First-principles data

- F at the [1-10]-tilt Σ3 (111) symmetric grain boundary in bcc Mo, interstitial, 5.82 solute atoms per nm²: r2SCAN meta-GGA smallest distance between an fluorine atom and any molybdenum atom 2.26 angstrom, net atomic charge of the F solute from Bader analysis -0.81 e, change in grain boundary normal expansion with respect to the clean boundary 0.31 angstrom